| crystal | space group | case | method | remark | result |
|---|---|---|---|---|---|
| GaTe (gallium telluride) | - | two-dimensional crystal, -2.4% biaxial strain in its plane | MACE-MPA-0 (machine-learned potential) | - | energy relative to the unstrained structure 9.704 meV per atom; average in-plane stress (tensile positive) -1.825 N/m |
| ordered NbW$_{0.5}$Mo$_{0.5}$Se$_{4}$ | #44 | -4.5% biaxial strain in the (010) plane, other dimensions held | PBE+D3(BJ) | - | energy relative to the unstrained structure 61.35 meV per atom; mean in-plane stress σ$_{∥}$ (positive = tensile) -11.36 GPa |
| intermetallic MnWCoNi | #69 | -1.5% biaxial strain in the (001) plane | PET-OMAD-S (machine-learned potential) | - | energy relative to the unstrained structure 9.330 meV per atom; mean in-plane stress σ$_{∥}$ (positive = tensile) -8.759 GPa |
| thortveitite-type Cd$_{2}$As$_{2}$O$_{7}$ | - | +1.5% biaxial strain in the (001) plane, other dimensions held | DFT-PBE | - | energy relative to the unstrained structure 3.367 meV per atom; mean in-plane stress σ$_{∥}$ (positive = tensile) 2.730 GPa |
| RuNiSi4 | P4/mmm | -1.5% biaxial strain in the (110) plane | SevenNet-l3i5 (machine-learned potential) | doubtful: it relaxed to a cell whose proportions differ from the given one's by over 8% | energy relative to the unstrained structure 1.794 meV per atom; mean in-plane stress σ$_{∥}$ (positive = tensile) -1.213 GPa |
| rhombohedral Bi$_{2}$Se$_{3}$ | #166 | +3% biaxial strain in the (0001) plane, other dimensions held | DFT (LDA) | - | energy relative to the unstrained structure 18.04 meV per atom; mean in-plane stress σ$_{∥}$ (positive = tensile) 3.300 GPa |
| BiIn$_{3}$O$_{6}$ (bismuth indium oxide) | #146 | +2% biaxial strain in the (11-20) plane, other dimensions held | DFT-PBEsol | - | energy relative to the unstrained structure 9.334 meV per atom; mean in-plane stress σ$_{∥}$ (positive = tensile) 5.704 GPa |
| Ga$_{2}$S$_{2}$Te | #109 | -2.4% biaxial strain in the (001) plane | MACE-MPA-0+D3(BJ) (machine-learned potential) | - | energy relative to the unstrained structure 6.703 meV per atom; mean in-plane stress σ$_{∥}$ (positive = tensile) -1.806 GPa |
| Sr$_{2}$GaTaO$_{6}$ (strontium gallium tantalum oxide) | #87 | +1% biaxial strain in the (001) plane, other dimensions held | DFT-PBE | - | energy relative to the unstrained structure 2.372 meV per atom; mean in-plane stress σ$_{∥}$ (positive = tensile) 3.278 GPa |
| YScInN$_{3}$ (yttrium scandium indium nitride) | #156 | -3% uniaxial strain along [0001], other dimensions held | PET-OMAD-S (machine-learned potential) | - | energy relative to the unstrained structure 11.85 meV per atom; stress along the uniaxial loading direction (positive for tension) -9.949 GPa |
| ordered InP$_{0.2}$As$_{0.4}$Sb$_{0.4}$ | #160 | +1% biaxial strain in the (0001) plane | DFT-PBE | - | energy relative to the unstrained structure 1.751 meV per atom; mean in-plane stress σ$_{∥}$ (positive = tensile) 0.883 GPa |
| ordered Hg$_{0.5}$Zn$_{0.5}$Se | #156 | +2% biaxial strain in the (0001) plane | PET-MAD-S 1.6 (machine-learned potential) | - | energy relative to the unstrained structure 5.792 meV per atom; mean in-plane stress σ$_{∥}$ (positive = tensile) 1.747 GPa |